First-principles data

crystal; space group; method; remark; magnetization M [μ_B/atom]
TcClF3; P-4c2; r²SCAN; -; 0.00
Ba2MnTcO6; P-3m1; r²SCAN; -; 0.00
Cs4SrMnSe4; I222; PBE; -; 0.00
CeIr5; F-43m; PBE; -; 0.00
TaVCo2; Fm-3m; r²SCAN; -; 0.99
Rb2LiLuF6; Fm-3m; PBE; -; 0.00
VGeSi; P3212; r²SCAN; -; 0.10
Na2LuSbTe4; P2/m; r²SCAN+D3; -; 0.00
GdRhBi; Pnma; r²SCAN; -; 0.00
CdSO4; R-3; r²SCAN+rVV10; -; 0.00
Tl4OBr2; C2/m; r²SCAN+rVV10; -; 0.00
UMgPt2; Fm-3m; r²SCAN; -; 0.00
Os3As4Te2; Pnnm; r²SCAN+rVV10; -; 0.00
α-quartz GeO2; P3121; r²SCAN; -; 0.00
BaSbO2Cl; Cmcm; r²SCAN; -; 0.00
CaFe3O6; C2/c; r²SCAN; -; 0.00
CuReN2; P-6m2; r²SCAN; -; 0.00
EuOI; P4/nmm; r²SCAN; the magnetic order is undecided; 2.00
K2Ca3Ge8; C2/m; r²SCAN; -; 0.00
Hf4B2O; P-3m1; r²SCAN; -; 0.00
SrMg2As2; I4/mmm; HSEsol; -; 0.00
BaCrS2; P4/nmm; r²SCAN+rVV10; -; 0.00
Na2MgH4; Pbam; r²SCAN; -; 0.00
Au3Zn; P4/mbm; r²SCAN; -; 0.00
Pd2Pb; Pnma; r²SCAN; -; 0.00
NbTe2Cl5; P-1; r²SCAN+rVV10; the magnetic order is undecided; 0.00
RbNbBr6; C2/c; PBE; -; 0.00
Y2PF2; R-3m; r²SCAN+rVV10; -; 0.00
AgTeI; P41; r²SCAN+rVV10; -; 0.00
Sn8Si17O32S18; R-3m; r²SCAN+rVV10; -; 0.00
Ba2IrPt2B2; C2/m; r²SCAN; -; 0.00
KMn2O4; C2/m; PBE; -; 0.04